DFT results

HSE06 predicts that neutral V_{Y} (6-fold site) in Al3Ni2Y in P6/mmm (periodic cell with 36 atoms) has an electronic DOS in a window of about ±0.4 eV centered on the Fermi energy of 0.326 states/eV per atom.